ferroelectric orthorhombic hafnia, titanium dopant on a hafnium site paired with a native oxygen interstitial, charge +1, spin 1/2, about C1 symmetry, nucleus: Ti with 8 O at 1.91 to 2.70 Å, part of the defect, 2.16 Å from the atom with the most spin | r2SCAN on HSE06 geometries (remark: this charge is never the stable one; the electron may be partly the host's own) | Voronoi spin population of the atom: -0.013 electrons
sinoite (disilicon dinitride oxide), manganese dopant on a silicon site, charge +1, spin 1, about C1 symmetry, nucleus: Si with 1 O at 1.61 Å and 3 N at 1.71 to 1.76 Å, 3.0 Å from the atom with the most spin, mean of 2 alike | hybrid DFT (HSE06) | Voronoi spin population of the atom: 0.007 electrons | Ns↑ − Ns↓ in the atom's PAW sphere: 0.002 electrons | l = 1 component of the spin population in the atom's PAW sphere: 0.004 electrons | d-projected spin magnetization within the atom's PAW sphere: 0.002 electrons
diamond-cubic germanium, arsenic-vacancy complex, at the measured lattice, charge -2, spin 1/2, about Cs symmetry, nucleus: Ge with 4 Ge at 2.45 to 2.46 Å, 4.31 Å from the atom with the most spin, mean of 2 alike | r2SCAN on HSE06 geometries (remark: probably depends on the cell's size; sensitive to the k-mesh) | Voronoi spin population of the atom: 0.017 electrons
HfZrO4 (space group Pc), La on Zr's site next to interstitial H, polar orthorhombic phase, Hf and Zr in alternate (001) planes, charge -1, spin 1/2, about C1 symmetry, nucleus: Zr with 7 O at 2.12 to 2.38 Å and 1 H at 2.43 Å, with the most spin | DD-PBE0 on HSE06 geometries (remark: this charge is never the stable one) | Voronoi spin population of the atom: 0.429 electrons
zinc-blende SiGe (space group F-43m), interstitial Co, an ordered alloy, charge 0, spin 3/2, about Td symmetry, nucleus: Ge with 4 Si at 2.40 to 2.43 Å and 1 Co at 2.80 Å, 2.8 Å from the atom with the most spin, mean of 6 alike | r2SCAN on HSE06 geometries | Voronoi spin population of the atom: 0.002 electrons
wurtzite aluminum nitride, oxygen dopant on a nitrogen site paired with a zirconium dopant on an aluminum site, charge +1, spin 1/2, about Cs symmetry, nucleus: Zr with 4 N at 2.04 to 2.69 Å and 1 O at 2.20 Å, part of the defect and with the most spin | hybrid DFT (HSE06) | Voronoi spin population of the atom: 0.647 electrons | Ns↑ − Ns↓ in the atom's PAW sphere: 0.044 electrons | l = 1 component of the spin population in the atom's PAW sphere: -0.002 electrons | d-projected spin magnetization within the atom's PAW sphere: 0.456 electrons | f-projected spin magnetization within the atom's PAW sphere: 0.001 electrons
A-type lanthana, nitrogen dopant on an oxygen site paired with a zirconium dopant on a lanthanum site, charge +1, spin 1/2, on the O site with 6 La at a mean 2.73 Å, about C1 symmetry, nucleus: La with 6 O at 2.35 to 2.72 Å and 1 N at 2.76 Å, 2.76 Å from the atom with the most spin | hybrid DFT (HSE06) (remark: this charge is never the stable one) | Voronoi spin population of the atom: -0.002 electrons | d-projected spin magnetization within the atom's PAW sphere: -0.002 electrons
diamond (carbon), platinum substitutional, charge -2, spin 1, about C3v symmetry, nucleus: C with 4 C at 1.54 to 1.56 Å, 2.98 Å from the atom with the most spin, mean of 3 alike | r2SCAN on HSE06 geometries (remark: the ground state is unsure) | Voronoi spin population of the atom: 0.018 electrons
HfSiO4 (space group I41/amd), vanadium (V, which isn't a vacancy) on Hf's site, charge 0, spin 1/2, about D2d symmetry, nucleus: V with 8 O at 2.05 to 2.17 Å, part of the defect and with the most spin | DD-PBE0 on HSE06 geometries | Voronoi spin population of the atom: 1.052 electrons
zinc-blende gallium phosphide (space group #216), nitrogen dopant on a phosphorus site paired with a sulfur dopant on a phosphorus site, charge 0, spin 1/2, about Cs symmetry, nucleus: Ga with 1 N at 2.05 Å, 2 P at 2.43 to 2.44 Å and 1 S at 2.59 Å, with the most spin | DD-PBE0 on HSE06 geometries (remark: this charge is never the stable one) | Voronoi spin population of the atom: 0.185 electrons
4H-SiC (space group P63mc), Ga on Si's site next to vanadium (V, which isn't a vacancy) on Si's site, 4H polytype, charge -1, spin 1/2, on the hexagonal site of Si and the quasi-cubic site of Si, about Cs symmetry, nucleus: Si with 4 C at 1.84 to 1.90 Å, 3.12 Å from the atom with the most spin, mean of 2 alike | DD-PBE0 on HSE06 geometries | Voronoi spin population of the atom: 0.007 electrons
β-silicon nitride (space group #176), hafnium dopant on a silicon site paired with an oxygen dopant on a nitrogen site, charge 0, spin 1/2, on the N site with 3 Si at a mean 1.73 Å, about Cs symmetry, nucleus: Si with 1 O at 1.70 Å and 3 N at 1.70 to 1.71 Å, 3.29 Å from the atom with the most spin | hybrid DFT (HSE06) (remark: this charge is never the stable one) | Voronoi spin population of the atom: 0.004 electrons | Ns↑ − Ns↓ in the atom's PAW sphere: 0.001 electrons | l = 1 component of the spin population in the atom's PAW sphere: 0.002 electrons
monoclinic ZrO2 (space group P21/c), Hf on Zr's site next to Nb on Zr's site, charge -1, spin 1, about C1 symmetry, nucleus: Nb with 7 O at 2.11 to 2.28 Å, part of the defect and with the most spin | DD-PBE0 on HSE06 geometries | Voronoi spin population of the atom: 1.448 electrons
α-quartz silica (space group #154), rhenium dopant on a silicon site, charge 0, spin 1/2, about C2 symmetry, nucleus: Re with 4 O at 1.86 to 1.89 Å, part of the defect and with the most spin | PBEsol on HSE06 geometries | Voronoi spin population of the atom: 0.689 electrons
zircon-type ZrSiO4, fluorine dopant on an oxygen site paired with a phosphorus dopant on a silicon site, charge -1, spin 1/2, about C1 symmetry, nucleus: Zr with 7 O at 2.14 to 2.33 Å and 1 F at 2.18 Å, with the most spin | hybrid DFT (HSE06) (remark: this charge is never the stable one) | Voronoi spin population of the atom: 0.383 electrons | Ns↑ − Ns↓ in the atom's PAW sphere: 0.032 electrons | d-projected spin magnetization within the atom's PAW sphere: 0.290 electrons | f-projected spin magnetization within the atom's PAW sphere: 0.001 electrons
diamond cubic silicon (space group #227), gallium substitutional paired with nickel in an interstitial position, charge 0, spin 1/2, about Cs symmetry, nucleus: Si with 4 Si at 2.34 to 2.36 Å, 4.47 Å from the atom with the most spin, mean of 2 alike | PBEsol on HSE06 geometries | Voronoi spin population of the atom: 0.020 electrons